First-principles data

Task: estimate the ωB97M-V/SMD//B3LYP-D4 result for the first intermediate in the aqueous cleavage of the Si-C bond of SiH-CH2 at a corner of the cage Si4(CH2)6, whose other corners bear H (a cluster model of SiC) by acid hydrolysis with H3O⁺ (3 further explicit waters, etchant at 1 mol/L, dissociative path; at this point: with the bond whole).
Answer: WBI of the Si–C bond to the leaving group 0.58, charge of the central Si in Knizia's intrinsic atomic orbital scheme 1.26 e and IAO atomic charge on the departing C atom -1.03 e